Calculated properties

Compound & Space group & System & Theory & Remark & Result \\
\hline
orthorhombic ordered In$_{0.5}$Al$_{0.5}$N & Pna2$_{1}$ & (100) slab, slab thickness = 8.6 Å & HSE06@PBE & - & valence band maximum below the vacuum level 6.10 eV \\
trigonal gallium aluminum arsenide GaAl$_{2}$As$_{3}$ & P3m1 & (11$\bar{2}$0) slab, slab thickness = 6.0 Å & LDA & - & conduction band minimum below the vacuum level 5.16 eV \\
orthorhombic zinc fluoride ZnF$_{2}$ & Pbcn & neutral zinc vacancy defect, supercell of 24 atoms & r2SCAN & - & mean outward relaxation of the nearest neighbours around the defect 0.185 angstrom; largest host-atom relaxation distance 0.211 angstrom \\
tetragonal ordered Mg$_{0.8}$Zn$_{0.2}$O & I4/m & neutral oxygen vacancy defect (next to 4 Mg and 2 Zn), 40-atom simulation cell, with respect to the elemental phases & PBEsol & - & energy of formation 5.70 eV \\
RhCuAl4 & I422 & (100) surface, 9.0 Å film & revPBE & - & N(E) within ~0.2 eV of E$_{F}$ 0.383 states/eV per atom \\
InGaAl2O6 & Cm & - & rSCAN & - & computed band-gap energy 3.17 eV \\
Al3Au & Pm-3m & - & MACE-MPA-0 (machine-learned potential) & - & V/N 16.2 Å³/atom \\
manganese aluminum germanide MnAlGe & - & (100) slab, thickness ≈ 10 Å, Cr substituted for the outermost Mn & PBE & - & N(E) within ~0.2 eV of E$_{F}$ 0.538 states/eV per atom; spin polarization ratio near the Fermi energy -10.75 %; maximum local spin moment 2.354 Bohr magnetons \\
monoclinic GeP & C2/m & two-dimensional structure, thickness 1 layer & PBE+D3(BJ) & - & heat of formation 0.08 eV/atom \\
HfTiSe4 & C2/m & sheet, 1 layer & PBEsol & doubtful & N(E) within ~0.2 eV of E$_{F}$ 0.176 states/eV per atom \\
monoclinic ordered Mg$_{0.5}$Cd$_{0.25}$Zn$_{0.25}$O & Cm & - & PBE & doubtful & hole effective mass m$_{h}$* harmonically averaged over directions 0.780 m0 \\
hexagonal niobium manganese germanide NbMnGe & P$\bar{6}$2m & (10$\bar{1}$0) slab, slab thickness = 11.0 Å & LDA & doubtful & net magnetization 0.43 μ_B/atom \\